- β-Si3N4(0001) surface with 6.0 NH2/nm² and 6.0 NH/nm², reaction N-H* + Hf(NMe2)4 → N-Hf(NMe2)3* + HNMe2 (first ligand exchange), 1.50 nm² surface cell: r²SCAN+rVV10 interatomic distance of the newly created Hf-N bond in the reaction product 2.12 angstrom